First-principles data

Formula & System & Method & Remark & Result \\
\hline
amorphous InGaZnO₄ quenched at 3 K/ps & O atom (bonded to 2 In, 1 Ga and 1 Zn at 1.90 to 2.31 Å), pristine structure from quench run 5 & HSE06 on r2SCAN geometries & such values missed their lab check; a learned potential made the glass; the sign means little, as η is near 1 & quadrupole coupling C_Q of ¹⁷O 3.21 MHz \\
α-quartz SiO₂ & Si vacancy next to an interstitial H atom, charge +1, spin 1, about C1 symmetry, nucleus: O with 1 O at 1.21 Å, part of the defect and with the most spin & DD-PBE0 on HSE06 geometries & - & isotropic ¹⁷O hyperfine coupling a -52.8 MHz; axial ¹⁷O hyperfine coupling b (A∥ = a + 2b) 49.1 MHz; quadrupole coupling eQVzz/h of ¹⁷O -8.34 MHz; net spin on the atom (in its Voronoi cell) 1.027 electrons \\